Simulation summary

- orthorhombic cesium magnesium telluride (Cs₂MgTe₂) [Ibam, no. 72]: DFT (r2SCAN) enthalpy of formation -1.29 eV atom⁻¹
- InAlN2 [Cm], Zr on Al's site: derived from HSE06, and from a hydrogen-like model (on r2SCAN+rVV10's band mass), and from the study of a defect (r2SCAN+rVV10, against HSE06's band edges) formation energy of ionized Zr with the Fermi level at the conduction band minimum 0.59 eV
- cubic FeRh₂Cu intermetallic [Fm3̄m, no. 225], (311) facet: DFT (r2SCAN) surface formation energy 2.38 J/m2
- orthorhombic La₁₅RuO₁₆Se₄S₈ [Pmm2, no. 25]: hybrid DFT (HSE06) calculated VBM–CBM gap 2.26 eV
- BaCaSiO4 [P3], (11-20) surface: DFT (r2SCAN) surface formation energy 0.98 J/m2
- monoclinic Ir₂SiS₃ [Pc, no. 7]: r2SCAN+rVV10 average volume per atom 15.3 A^3/atom
- NiAs-type PdSb, (202̄1) facet: r2SCAN+rVV10 surface formation energy 1.00 J/m2
- tetragonal gallium zirconium nitride (Ga₂Zr₇N₇) [P4/nmm, no. 129]: DFT (LDA) shear elastic modulus 116 GPa, elastic modulus (E) 291 GPa
- dolomite-type MnSn(BO₃)₂: r2SCAN+U density ρ 4.77 g/cc, energy above the lowest-energy combination of other phases -22 meV per atom; vs experimental value: density 4.81 g/cm³ (tusionite)
- rhombohedral potassium sodium lithium antimonide (KNa₃Li₂Sb₂) [R3̄m, no. 166], (011̄2) facet: r2SCAN+rVV10 surface formation energy 0.33 J/m2
- monoclinic lithium nickel oxide (Li₂NiO₃) [C2/c, no. 15]: r2SCAN+U shear elastic modulus 101 GPa, elastic modulus (E) 242 GPa
- monoclinic LaYCu₆Ga₄Rh₄O₂₄ [P2/m, no. 10]: DFT (r2SCAN) enthalpy of formation -1.52 eV atom⁻¹